Computed values

## Mg2Pd3Sn3 (space group P63/mcm), (10-11) surface, 10.9 Å film
BEEF-vdW results
DOS within ~0.2 eV of E_F: 0.396 states/eV per atom

## BaPdZn2 (space group Cmcm, no. 63), silver on the palladium site (AgPd), 1 in 8
PBEsol results
ΔE_sub: 1.01 eV

## Mg3RhCu2 (space group P-3m1, no. 164), neutral interstitial oxygen atom (O_i), 36-atom cell, from the pure elements
HSE06 results
remark: doubtful: it includes the strain energy of another functional's geometry
ΔE_f: -2.81 eV

## BaNiGa2 (space group R-3m, no. 166)
BEEF-vdW results
remark: doubtful: it includes the strain energy of another functional's geometry
formation energy: -0.38 eV per atom

## In3GaAl3N7 (space group R3m, no. 160)
r2SCAN results
cell length a: 3.284 Å
lattice parameter c: 57.12 Å

## rutile VO2 (space group P42/mnm), (101) surface, 9.5 Å film
HSE06 results
total magnetic moment per atom: 0.33 Bohr magnetons per atom

## BiTeS (space group C2/m, no. 12), (010)-oriented surface, 4.3 Å film
HSE06 results
remark: doubtful: it includes the strain energy of another functional's geometry
surface energy per unit area: 0.16 J/m²

## CdCN2 (space group R-3m), V substituting for Cd, 25% V
HSE12s results
calculated width of the largest electronic gap close to E_F: 2.569 eV
calculated energy separation between the highest filled and lowest empty states: 2.569 eV
net spin magnetisation per cell: 3 Bohr magnetons
largest local magnetic moment (spin contribution): 2.680 Bohr magnetons

## Cu2ZrS3, neutral copper antisite on the sulfur site (CuS) (next to 3 Cu and 1 Zr) in a sheet, 36-atom cell
r2SCAN+D3(BJ) results
remark: doubtful
ionization potential: 4.39 eV

## ordered AgCl0.5Br0.5 (space group Fmm2, no. 42), (100)-oriented surface, 11.2 Å film
LDA results
ionization potential: 6.32 eV

## Li4SSe (space group P4/mmm), (101) surface, 10.0 Å film
HSE06 results
conduction band minimum below the vacuum level: 1.05 eV

## Cu3AsS4 (space group P-43m, no. 215), lithium on the arsenic site (LiAs), 1 in 8
HSE12s results
DOS within ~0.4 eV of E_F: 0.331 states/eV per atom

## Ca3WN3 (space group P6_3/m, no. 176)
PET-MAD-S 1.6 (machine-learned potential) results
VRH shear modulus G: 24.59 GPa
isotropic Young's modulus in the Voigt–Reuss–Hill (VRH) scheme: 65.08 GPa
C11: 73.71 GPa
C12: 55.72 GPa
C13: 37.32 GPa
C33: 159.0 GPa

## ordered Mg0.5Cd0.5S0.5Se0.5 (space group Cm, no. 8), (010)-oriented surface, 8.3 Å film
PBEsol results
surface energy per unit area: 0.42 J/m²

## Hf2PdCu2 (space group P4/mbm, no. 127)
r2SCAN results
average volume per atom: 16.2 Å³ per atom

## Ti4WAl2C3 (space group R3m, no. 160), neutral vacancy on the titanium sublattice (VTi) (site 4 of 4), 40-atom cell
optB86b-vdW results
DOS within ~0.4 eV of E_F: 0.403 states/eV per atom

## barite-type TlO4Cl, (001)-oriented surface, 3.7 Å film
HSEsol+SOC results
calculated VBM–CBM gap: 5.54 eV

## TiNbVSn (space group F-43m), (110) surface, 9.1 Å film
GAM results
remark: doubtful
DOS within ~0.2 eV of E_F: 0.795 states/eV per atom
near-E_F spin polarization: -26.69 %
largest local magnetic moment (spin contribution): 2.039 Bohr magnetons

## KClF2 (space group R-3m, no. 166), (11-20)-oriented surface, 10.8 Å film
HSE06 results
⟨d_NN⟩: 2.046 Å
vertical distance between the film's topmost and bottommost nuclei: 8.565 Å
closest atom–atom distance: 1.846 Å

## In4GaP5 (space group I-4)
PET-MAD-S 1.6+D3(BJ) (machine-learned potential) results
lowest optical phonon frequency at Γ (imaginary shown as negative): 79.90 1/cm

## BaIrSnGe (space group P4/nmm, no. 129), (100)-oriented surface, 4.2 Å film
HSE06 results
remark: doubtful: it includes the strain energy of another functional's geometry
surface energy per unit area: 0.74 J/m²

## FePt5 (space group P-62m, no. 189), (10-10)-oriented surface, 12.4 Å film
PBEsol+DMFT results
calculated VBM–CBM gap: 0.00 eV

## MoCoNi2Si5 (space group I-4m2, no. 119)
HSE06 results
calculated VBM–CBM gap: 0.00 eV

## IrAgCu2Al4 (space group P3m1, no. 156), neutral aluminum antisite on the iridium site (AlIr), 32-atom cell
PBEsol results
DOS within ~0.4 eV of E_F: 0.259 states/eV per atom